First-principles data

Crystal; Space group; Case; Method; Remark; Result
Hf₂Se₃; R-3; sulfur substitutional on selenium (SSe), S doping level: 16.7%; HSE06; -; density of states within about 0.4 eV of the Fermi level 0.300 states/eV per atom
(010)-oriented NiSbSn surface; Pmn2₁; d_slab = 10.9 Å; PBEsol; -; surface energy 1.38 J/m²
Ba2Sr6Ca; C2/m; (100) surface, 6.2 Å film; LDA; doubtful: it includes the strain energy of another functional's geometry; surface energy 0.61 J/m²
HfTiC2; -; (100) film, about 10 Å thick ({110} on the underlying cubic axes), with Mo for the outermost Ti; HISS; -; density of states within about 0.2 eV of the Fermi level 0.285 states/eV per atom
AgAu₅; Amm2; neutral missing gold atom (VAu) (site 3 of 5), Ag-rich limit, 36-atom supercell; r2SCAN; -; defect formation energy 0.60 eV
Ge₅Sn₃; Fmm2; antimony substitutional on germanium (SbGe) (site 2 of 3), 1 of 20 replaced; BEEF-vdW; doubtful: it includes the strain energy of another functional's geometry; substitution energy 0.14 eV
Ga₃RhSc₃Si₂; P31m; lanthanum substitutional on scandium (LaSc), 1 of 9 replaced; r2SCAN+D3(BJ)-ATM; -; substitution energy 1.01 eV
Pd2Ag7; P-62m; In substituting for Ag (13-fold site), 1 in 21; r2SCAN; -; density of states within about 0.4 eV of the Fermi level 0.305 states/eV per atom
HgZn4S4Se; Imm2; (100) surface, 7.8 Å film; HSE06; -; ionization potential 6.27 eV
CuGa₄Ni; Fmmm; gold substitutional on nickel (AuNi), 1 of 4 replaced; LDA; -; density of states within about 0.4 eV of the Fermi level 0.402 states/eV per atom
(010)-oriented Fe₅Ir surface; Cmmm; d_slab = 4.3 Å; PBEsol; -; net moment 2.60 μB per atom
Ti5Se4; I4/m; Li substituting for Ti (12-fold site), 1 in 15; r2SCAN; -; density of states within about 0.4 eV of the Fermi level 0.697 states/eV per atom